crystal & space group & functional & remark & result \\
\hline
C$_{14}$H$_{24}$Br$_3$CoN$_4$ & P$\bar{1}$, #2 & r2SCAN+rVV10 & - & electron DOS mass m$_{de}$ 3.6 m₀; N$_c$ at 300 K 1.7e+20 per cm³; gap to the next-higher conduction band 0.08 eV; hole mass 2.0 m₀; valence-band density-of-states effective mass 3.8 m₀; VB effective density of states at 300 K 1.9e+20 per cm³ \\
C13H20N2O5 & C2/c & r2SCAN+rVV10 & - & d$_{NN}$(H–N) 1.02 Å; d$_{NN}$(C–H) 1.08 Å; d$_{NN}$(C–O) 1.22 Å; minimum C–C interatomic distance 1.33 Å \\
ScIr$_2$Ga$_7$ & I4/mmm, #139 & DFT (r2SCAN) & - & incompressibility 111 GPa \\
Ba$_2$Pd$_5$P & I4mm, #107 & DFT (r2SCAN) & metallic, and in good metals electrons carry most of the heat & bulk/shear modulus ratio 3.26; longitudinal elastic wave velocity (v$_l$) 3.92 km s⁻¹; transverse sound velocity 1.83 km s⁻¹; Debye-averaged speed of sound 2.06 km s⁻¹; θ$_{Debye}$ 217 K; minimum lattice thermal conductivity κ$_{min}$ 0.53 W/m-K \\
Sr$_3$Fe$_3$NbSi$_2$O$_{14}$ & P321, #150 & r2SCAN+U & - & average on-site plus induced spin moment μ$_s$ per Fe 5 μB \\
Sc$_6$C$_2$O$_2$N & C2/m, #12 & DFT (r2SCAN) & metallic, and in good metals electrons carry most of the heat & PBEsol Wiedemann-Franz electronic thermal conductivity κ$_{el}$ at 300 K 38 W/m-K; bulk/shear modulus ratio 1.35; longitudinal elastic wave velocity (v$_l$) 8.77 km s⁻¹; transverse sound velocity 5.35 km s⁻¹; Debye-averaged speed of sound 5.91 km s⁻¹; θ$_{Debye}$ 748 K; minimum lattice thermal conductivity κ$_{min}$ 2.0 W/m-K \\
Ca$_2$Ni$_4$ZnSn$_3$ & P$\bar{4}$m2, #115 & DFT (r2SCAN) & - & electronic DOS at the Fermi energy 0.59 per eV per atom \\
BaCa$_2$MoN$_4$ & Pbca, #61 & DFT (r2SCAN) & - & average Bader charge of Ba 1.43 e; average Bader charge of Ca 1.50 e; average Bader charge of Mo 2.05 e; average Bader charge of N -1.62 e \\